First-principles data

At the DD-r2SCAN level, a defect pair of a hydrogen interstitial defect and a vacant aluminum site in θ-aluminum(III) oxide (C2/m, #12) (energetically preferred configuration in each charge state) (remark: the supercell may bias an open shell's anisotropy; not checked against measurements) shows a ∂E^f/∂ε_biax, (001) plane, tensile ε > 0, q = -1, EF = VBM of 191 meV/% and a ∂E_form/∂ε for [100] uniaxial loading with free lateral relaxation, tensile strain positive, charge -1, Fermi energy at the VBM of 17 meV/%.